{"formula": "BaAgBiSe3", "sg": "P21/m", "xc": "r2SCAN + SOC", "remark": "The undoped crystal's own electrons and holes change the coefficient by 10 μV/K or more up to 10¹⁸ per cm³ at 600 K and up to 10¹⁹ at 900 K, and the second set's often at heavier doping and lower temperature too. Those values, of which some even have their sign reversed, hang on the gap, and on giving electrons and holes the same relaxation time. r2SCAN usually makes a gap too narrow. HSE06 gives these bands a gap of 1.00 eV", "σ/τ (undoped, 600 K) [×10¹⁸ per Ω m s]": 0.021, "σ/τ (undoped, 900 K) [×10¹⁸ per Ω m s]": 0.24}
{"formula": "HgCdS2", "sg": "R3m", "xc": "r2SCAN + SOC", "remark": "The undoped crystal's own electrons and holes change the coefficient by 10 μV/K or more up to 10¹⁸ per cm³ at 600 K and up to 10¹⁹ at 900 K, and the second set's often at heavier doping and lower temperature too. Those values, of which some even have their sign reversed, hang on the gap, and on giving electrons and holes the same relaxation time. r2SCAN usually makes a gap too narrow. HSE06 gives these bands a gap of 1.11 eV", "intrinsic a-axis conductivity normalised by the relaxation time τ at 300 K [×10¹⁸ per Ω m s]": 9.2e-05, "intrinsic a-axis conductivity normalised by the relaxation time τ at 600 K [×10¹⁸ per Ω m s]": 0.037, "intrinsic a-axis conductivity normalised by the relaxation time τ at 900 K [×10¹⁸ per Ω m s]": 0.33, "undoped electrical conductivity over relaxation time along the c axis at 300 K [×10¹⁸ per Ω m s]": 7.6e-05, "undoped electrical conductivity over relaxation time along the c axis at 600 K [×10¹⁸ per Ω m s]": 0.031, "undoped electrical conductivity over relaxation time along the c axis at 900 K [×10¹⁸ per Ω m s]": 0.28}
{"formula": "ordered Hg0.2Cd0.8Te", "sg": "R3m", "xc": "r2SCAN + SOC", "remark": "The undoped crystal's own electrons and holes change the coefficient by 10 μV/K or more up to 10¹⁸ per cm³ at 600 K and up to 10¹⁹ at 900 K, and the second set's often at heavier doping and lower temperature too. Those values, of which some even have their sign reversed, hang on the gap, and on giving electrons and holes the same relaxation time. r2SCAN usually makes a gap too narrow. HSE06 gives these bands a gap of 0.75 eV", "σ/τ (undoped, 300 K) [×10¹⁸ per Ω m s]": 0.00037, "σ/τ (undoped, 600 K) [×10¹⁸ per Ω m s]": 0.050, "σ/τ (undoped, 900 K) [×10¹⁸ per Ω m s]": 0.31}
{"formula": "ZrCu2TeS2", "sg": "C2/m", "xc": "r2SCAN + SOC", "remark": "The undoped crystal's own electrons and holes change the coefficient by 10 μV/K or more up to 10¹⁹ per cm³ at 600 K and up to 10¹⁹ at 900 K, and the second set's often at heavier doping and lower temperature too. Those values hang on the gap, and on giving electrons and holes the same relaxation time. r2SCAN usually makes a gap too narrow. HSE06 gives these bands a gap of 0.65 eV", "σ/τ (undoped, best-conducting axis, 300 K) [×10¹⁸ per Ω m s]": 0.039, "σ/τ (undoped, best-conducting axis, 600 K) [×10¹⁸ per Ω m s]": 1.2, "σ/τ (undoped, best-conducting axis, 900 K) [×10¹⁸ per Ω m s]": 4.6, "undoped σ/τ along the second-best conducting axis at 300 K [×10¹⁸ per Ω m s]": 0.0082, "undoped σ/τ along the second-best conducting axis at 600 K [×10¹⁸ per Ω m s]": 0.25, "undoped σ/τ along the second-best conducting axis at 900 K [×10¹⁸ per Ω m s]": 0.95}
{"formula": "Sn2AgYSe4", "sg": "P2/m", "xc": "r2SCAN + SOC", "remark": "The undoped crystal's own electrons and holes change the coefficient by 10 μV/K or more up to 10¹⁸ per cm³ at 600 K and up to 10¹⁹ at 900 K, and the second set's often at heavier doping and lower temperature too. Those values hang on the gap, and on giving electrons and holes the same relaxation time. r2SCAN usually makes a gap too narrow. HSE06 gives these bands a gap of 0.90 eV", "σ/τ (undoped, best-conducting axis, 300 K) [×10¹⁸ per Ω m s]": 1.4e-05, "σ/τ (undoped, best-conducting axis, 600 K) [×10¹⁸ per Ω m s]": 0.034, "σ/τ (undoped, best-conducting axis, 900 K) [×10¹⁸ per Ω m s]": 0.56, "undoped σ/τ along the second-best conducting axis at 300 K [×10¹⁸ per Ω m s]": 8.5e-06, "undoped σ/τ along the second-best conducting axis at 600 K [×10¹⁸ per Ω m s]": 0.019, "undoped σ/τ along the second-best conducting axis at 900 K [×10¹⁸ per Ω m s]": 0.34}
{"formula": "SrP3", "sg": "C2/m", "xc": "HSE06 + SOC", "σ/τ (undoped, best-conducting axis, 600 K) [×10¹⁸ per Ω m s]": 0.0016, "σ/τ (undoped, best-conducting axis, 900 K) [×10¹⁸ per Ω m s]": 0.063, "undoped σ/τ along the second-best conducting axis at 600 K [×10¹⁸ per Ω m s]": 0.00041, "undoped σ/τ along the second-best conducting axis at 900 K [×10¹⁸ per Ω m s]": 0.015, "relaxation-time-normalized conductivity at 600 K (undoped, third-highest principal value) [×10¹⁸ per Ω m s]": 0.00027, "relaxation-time-normalized conductivity at 900 K (undoped, third-highest principal value) [×10¹⁸ per Ω m s]": 0.013}
{"formula": "Bi2AlLiRb2", "sg": "Ibam", "xc": "HSE06 + SOC", "σ/τ (undoped, 300 K) [×10¹⁸ per Ω m s]": 2.8e-05, "σ/τ (undoped, 600 K) [×10¹⁸ per Ω m s]": 0.014, "σ/τ (undoped, 900 K) [×10¹⁸ per Ω m s]": 0.14}
{"formula": "SnSr2S3", "sg": "Immm", "xc": "r2SCAN + SOC", "intrinsic a-axis conductivity normalised by the relaxation time τ at 900 K [×10¹⁸ per Ω m s]": 7.1e-05, "conductivity-to-relaxation-time ratio (undoped, b direction, 900 K) [×10¹⁸ per Ω m s]": 0.0031, "undoped electrical conductivity over relaxation time along the c axis at 900 K [×10¹⁸ per Ω m s]": 2.3e-05}
{"formula": "AgY2P2O", "sg": "C2/m", "xc": "r2SCAN + SOC", "remark": "The undoped crystal's own electrons and holes change the coefficient by 10 μV/K or more up to 10¹⁹ per cm³ at 300 K, up to 10²⁰ at 600 K and up to 10²⁰ at 900 K, and the second set's often at heavier doping and lower temperature too. Those values, of which some even have their sign reversed, hang on the gap, and on giving electrons and holes the same relaxation time. r2SCAN usually makes a gap too narrow. HSE06 gives these bands a gap of 0.35 eV", "σ/τ (undoped, 300 K) [×10¹⁸ per Ω m s]": 0.31, "σ/τ (undoped, 600 K) [×10¹⁸ per Ω m s]": 2.4, "σ/τ (undoped, 900 K) [×10¹⁸ per Ω m s]": 5.7}
{"formula": "Au3SbS3", "sg": "R3c", "xc": "r2SCAN + SOC", "σ/τ (undoped, 900 K) [×10¹⁸ per Ω m s]": 0.0012}
{"formula": "ErB2C2", "sg": "P4/mbm", "xc": "HSE06 hybrid DFT", "σ/τ (undoped, 300 K) [×10¹⁸ per Ω m s]": 640, "σ/τ (undoped, 600 K) [×10¹⁸ per Ω m s]": 630, "σ/τ (undoped, 900 K) [×10¹⁸ per Ω m s]": 630}
{"formula": "Sn3As2Te2S4", "sg": "R-3m", "xc": "HSE06 + SOC", "intrinsic a-axis conductivity normalised by the relaxation time τ at 300 K [×10¹⁸ per Ω m s]": 0.057, "intrinsic a-axis conductivity normalised by the relaxation time τ at 600 K [×10¹⁸ per Ω m s]": 0.83, "intrinsic a-axis conductivity normalised by the relaxation time τ at 900 K [×10¹⁸ per Ω m s]": 2.7}